Simulation summary

| compound | symmetry | system | functional | volume [Å³/atom] |
|---|---|---|---|---|
| orthorhombic carbon ditelluride | Cmce | at p = 6 GPa | rVV10 | 24.0 |